{"formula": "PtPd2Al (101)", "sg": "I4/mcm", "case": "8.9 Å film", "xc": "mBEEF", "density of states within about 0.2 eV of the Fermi level [states/eV per atom]": 0.580}
{"formula": "Mn2TiS4 (010)", "sg": "Cm", "case": "4.8 Å film", "xc": "GGA-PBEsol", "density of states within about 0.2 eV of the Fermi level [states/eV per atom]": 0.555, "spin polarisation near the Fermi level [%]": -9.21, "largest spin moment on one atom [μB]": 2.788}
{"formula": "Mn6Ge2P", "sg": "P-62m", "case": "(10-10) surface, 21.9 Å film", "xc": "HSE06 hybrid DFT", "density of states within about 0.2 eV of the Fermi level [states/eV per atom]": 0.416, "spin polarisation near the Fermi level [%]": -21.56, "largest spin moment on one atom [μB]": 4.018}
{"formula": "Fe4Pd4Ni5", "case": "(100) film, about 9 Å thick (on the ordered crystal's own axes)", "xc": "HISS", "remark": "doubtful: the cells may be in different spin or electronic states, so their differences needn't come from the stated change", "density of states within about 0.2 eV of the Fermi level [states/eV per atom]": 0.157, "spin polarisation near the Fermi level [%]": -12.23}
{"formula": "TaTe2", "sg": "R3m", "case": "two-dimensional crystal, 1 layer", "xc": "DFT-LDA", "density of states within about 0.2 eV of the Fermi level [states/eV per atom]": 0.963}
{"formula": "V2CuGa (001)", "sg": "P2_1/m", "case": "8.3 Å film", "xc": "r2SCAN+SOC", "density of states within about 0.2 eV of the Fermi level [states/eV per atom]": 0.797}
{"formula": "Pd3In (100)", "sg": "Pmmn", "case": "6.9 Å film", "xc": "r2SCAN meta-GGA", "density of states within about 0.2 eV of the Fermi level [states/eV per atom]": 0.425}
{"formula": "MgBi2", "sg": "C2/m", "xc": "GGA-PBEsol", "density of states within about 0.2 eV of the Fermi level [states/eV per atom]": 0.415}
{"formula": "HfNbInC", "sg": "P-3m1", "case": "(11-20) surface, 4.8 Å film", "xc": "r2SCAN meta-GGA", "density of states within about 0.2 eV of the Fermi level [states/eV per atom]": 0.654}
{"formula": "CaYCu2Ge2", "sg": "P-3m1", "case": "(11-20) surface, 6.3 Å film", "xc": "GGA-PBEsol", "density of states within about 0.2 eV of the Fermi level [states/eV per atom]": 0.667}
{"formula": "NbW3Mo2", "sg": "P4/mmm", "xc": "r2SCAN+SOC", "density of states within about 0.2 eV of the Fermi level [states/eV per atom]": 0.438}
{"formula": "Ta2ReS5Se", "sg": "Cm", "case": "two-dimensional crystal, 2 layers", "xc": "HISS+SOC", "density of states within about 0.2 eV of the Fermi level [states/eV per atom]": 0.298}
{"formula": "BaSr", "case": "slab model of the (001) surface, about 10 Å thick, with Eu for the outermost Sr", "xc": "r2SCAN meta-GGA", "density of states within about 0.2 eV of the Fermi level [states/eV per atom]": 1.198, "spin polarisation near the Fermi level [%]": 9.19, "largest spin moment on one atom [μB]": 7.234}
{"formula": "Zr4CN3", "sg": "P-3m1", "case": "(11-20) surface, 8.0 Å film", "xc": "r2SCAN+D3(BJ)-ATM", "density of states within about 0.2 eV of the Fermi level [states/eV per atom]": 0.553}
{"formula": "PtNiGe2", "sg": "P2_1/m", "xc": "r2SCAN meta-GGA", "density of states within about 0.2 eV of the Fermi level [states/eV per atom]": 0.357}
{"formula": "AlB2-type MgB2", "sg": "P6/mmm", "case": "(10-11) surface, 10.6 Å film", "xc": "optB86b-vdW", "density of states within about 0.2 eV of the Fermi level [states/eV per atom]": 0.264}
{"formula": "RuFeIrSi", "sg": "F-43m", "case": "(110) surface, 6.2 Å film", "xc": "r2SCAN meta-GGA", "density of states within about 0.2 eV of the Fermi level [states/eV per atom]": 0.549, "spin polarisation near the Fermi level [%]": 13.89, "largest spin moment on one atom [μB]": 3.424}
{"formula": "CaAgGe2 (010)", "sg": "P2_1/m", "case": "8.5 Å film", "xc": "HISS", "density of states within about 0.2 eV of the Fermi level [states/eV per atom]": 0.388}
{"formula": "MgLaAgSi2 (100)", "sg": "I-4m2", "case": "8.5 Å film", "xc": "r2SCAN meta-GGA", "density of states within about 0.2 eV of the Fermi level [states/eV per atom]": 0.552}
{"formula": "UPdSn (10-10)", "sg": "P6_3/mmc", "case": "8.5 Å film", "xc": "PBEsol+SOC", "remark": "doubtful: the cells may be in different spin or electronic states, so their differences needn't come from the stated change", "density of states within about 0.2 eV of the Fermi level [states/eV per atom]": 1.655, "largest spin moment on one atom [μB]": 2.361, "largest orbital moment on one atom, in size [μB]": 1.396}
{"formula": "InGeTe3 (010)", "sg": "P2_1/m", "case": "4.2 Å film", "xc": "r2SCAN+D3(BJ)+SOC", "density of states within about 0.2 eV of the Fermi level [states/eV per atom]": 0.263}
{"formula": "Hf2TiMoN2 (010)", "sg": "Amm2", "case": "7.5 Å film", "xc": "r2SCAN+D3(BJ)-ATM+SOC", "density of states within about 0.2 eV of the Fermi level [states/eV per atom]": 0.656}
{"formula": "ScZrPtPd (110)", "sg": "F-43m", "case": "4.6 Å film", "xc": "r2SCAN meta-GGA", "density of states within about 0.2 eV of the Fermi level [states/eV per atom]": 0.809}
{"formula": "Cu3In (0001)", "sg": "P6_3/mmc", "case": "4.3 Å film", "xc": "HSE06 hybrid DFT", "density of states within about 0.2 eV of the Fermi level [states/eV per atom]": 0.160}